Calculated properties

According to LAK, KO6ScSn2 (space group Amm2) (remark: doubtful: it includes the strain energy of another functional's geometry) has an energy of formation of -2.3 eV per atom.